Simulation summary

compound	space group	method	density of states within about 0.2 eV of the Fermi level [states/eV per atom]
tetragonal Cu2 Mg1 Sc1	P4/mmm	PBEsol+SOC	0.569